Computed values

| compound | symmetry | case | method | surface energy σ [J/m²] |
|---|---|---|---|---|
| Ga2SbBi | R3m | (11-20) surface, 6.7 Å film | DFT-PBE | 0.39 |